Formula	Symmetry	Theory	Formation energy [eV/atom]
Al<sub>3</sub>Mo<sub>2</sub>	Fdd2	PET-OMAD-S (machine-learned potential)	-0.10
Al<sub>2</sub>Ag<sub>2</sub>Sr	I4/mmm	r²SCAN	-0.25